1. tetragonal ordered Mg₀.₅Zn₀.₅S (P4̄m2, no. 115): DFT-PBE (remark: without LO-TO splitting) highest-frequency Γ mode without LO–TO splitting 338 cm⁻¹